formula & space group & case & functional & remark & result \\
\hline
crystalline Mg/amorphous ZrO2 gate stack & - & - & r²SCAN & a learned potential made the glass & unrelaxed W_sep 2.108 J m-2 \\
Sn3EuI8 & R-3m & - & r²SCAN+U & - & Curie temperature TC 4.2 K; mean-field critical temperature 9.0 K; Weiss constant θ 9.0 K; magnon bandwidth 1.0 meV \\
NbLuO4 & C2/m & 600 K & r²SCAN & - & phonon thermal conductivity 2.7 W/m-K; κL (isotopically pure) 2.7 W/m-K; lattice thermal conductivity at a grain size of 100 nm 2.5 W/m-K; lattice thermal diffusivity 1.0 mm²/s; anharmonic phonon line width in % of frequency (heat-capacity-weighted average) 7.2; force from third-order IFCs as % of that from second-order IFCs at classical thermal displacements 20 \\
Ag2BiInS4 & Pmn21 & - & r²SCAN+rVV10 & - & single-axis rms displacement u_rms (Ag, 298 K) 0.198 angstrom; single-axis rms displacement u_rms (Bi, 298 K) 0.158 angstrom; single-axis rms displacement u_rms (In, 298 K) 0.146 angstrom; single-axis rms displacement u_rms (S, 298 K) 0.153 angstrom \\
Zn2GeSiP4 & I-4 & - & HSE06 + SOC & - & Seebeck tensor component Scc at 900 K without doping 1 uV/K \\
In2Pt3Ba & P6/mmm & - & r²SCAN & - & Vzz(Pt) 9.49 ×10²¹ V/m²; asymmetry parameter η of the Pt EFG tensor 0.70 \\
AuPd2F6 & C2/m & Au-197 Mossbauer data & r²SCAN+rVV10 & - & ΔEQ(Au) 0.42 mm/s; Vzz(Au) 3.56 ×10²¹ V/m²; asymmetry parameter η of the Au EFG tensor 0.87 \\
Ba5As3 & P63/mcm & - & r²SCAN+rVV10 & - & magnetic moment per atom 0.00 μB per atom \\
Mg3V2O8 & R-3m & O vacancy, site 18h at 0.15 0.85 0.58 & r²SCAN with HSE06 band edges & further charges may be stable & transition level ε(+/2+) measured from the VBM 2.45 eV; transition level ε(+/2+) measured down from the CBM 2.53 eV \\
HfGa2 & I41/amd & - & HSE06 + SOC & - & intrinsic thermopower at 300 K 3 uV/K \\
AuSb2S2 & P21/m & holes & r²SCAN + SOC & The undoped crystal's own electrons and holes change the coefficient by 10 μV/K or more up to 10²¹ per cm³ at 300 K, up to 10²¹ at 600 K and up to 10²¹ at 900 K, and the second set's often at heavier doping and lower temperature too. Those values hang on the overlap, and on giving electrons and holes the same relaxation time. r2SCAN can close a real gap. HSE06 gives these bands no gap & maximum power factor per unit relaxation time (PF/τ) at 600 K 0.17 ×10¹⁰ W/(m K² s); maximum power factor per unit relaxation time (PF/τ) at 900 K 0.32 ×10¹⁰ W/(m K² s) \\
rhombohedral SmOF & - & antisite O on the F sublattice, at the chemical potential limit most favorable to the defect & r²SCAN with HSE06 band edges & - & formation energy at the VBM for charge state 0 1.43 eV \\
PtSr2N2 & I4/mmm & - & r²SCAN + SOC & - & orbital magnetic moment of platinum with spins along c 0.068 μ_B; orbital magnetic moment of nitrogen with spins along c -0.033 μ_B; Pt orbital moment for magnetization along [1 −1 0] 0.150 μ_B; N orbital moment for magnetization along [1 −1 0] 0.021 μ_B \\
FeNi2S4 & Fd-3m & - & r²SCAN & - & magnon bandwidth 247 meV; stiffness constant D in the magnon dispersion E = Dq² 2330 meV Å²; micromagnetic exchange constant 15 pJ/m \\
Ir3Rh4Fe2 & C2/m & - & r²SCAN + SOC & - & orbital moment μL of Fe for spins parallel to [0.56 0 1] 0.084 μ_B; orbital magnetic moment of iron with spins along the b axis 0.078 μ_B \\
SnZn2GeN4 & I-4 & - & r²SCAN & - & h⁺ polaron eff. mass 1.4 m_0 \\